r²SCAN+rVV10 predicts that Li2TlNp3Se6 (C2/m, No. 12) has a mean Bader charge (Li) of 0.92 e, a mean Bader charge (Tl) of 0.50 e, a mean Bader charge (Np) of 1.77 e and a mean Bader charge (Se) of -1.27 e. r²SCAN+rVV10 predicts that KLi2SbI6 (R-3, No. 148) has a mean Bader charge (K) of 0.83 e, a mean Bader charge (Li) of 0.91 e, a mean Bader charge (Sb) of 1.09 e and a mean Bader charge (I) of -0.62 e. r2SCAN predicts that ScTiP2 (R-3m, No. 166) has a mean Bader charge (Sc) of 1.65 e, a mean Bader charge (Ti) of 1.58 e and a mean Bader charge (P) of -1.62 e. r2SCAN gives MgCoIn (Pmmm, No. 47) a mean Bader charge (Mg) of 1.45 e, a mean Bader charge (Co) of -1.26 e and a mean Bader charge (In) of -0.19 e. r2SCAN gives Zr4Mn4Si7 (I4/mmm, No. 139) a mean Bader charge (Zr) of 1.43 e, a mean Bader charge (Mn) of 0.04 e and a mean Bader charge (Si) of -0.84 e. r2SCAN gives NiRh6Ir (P4/mmm) a mean Bader charge (Ni) of 0.24 e, a mean Bader charge (Rh) of -0.02 e and a mean Bader charge (Ir) of -0.13 e. r2SCAN predicts that Mg8PtIn5 (I-4m2, No. 119) has a mean Bader charge (Mg) of 1.42 e, a mean Bader charge (Pt) of -3.92 e and a mean Bader charge (In) of -1.49 e. r2SCAN predicts that TlYZnS3 (Cmcm, No. 63) has a mean Bader charge (Tl) of 0.69 e, a mean Bader charge (Y) of 2.03 e, a mean Bader charge (Zn) of 0.85 e and a mean Bader charge (S) of -1.19 e.